First-principles data

Calculations on intermetallic Ni5Al [Cmmm] with MS-B86bl yield a density of states within about 0.2 eV of the Fermi level of 0.718 states/eV per atom, a spin polarisation near the Fermi level of -44.97 % and a largest spin moment on one atom of 0.485 μB.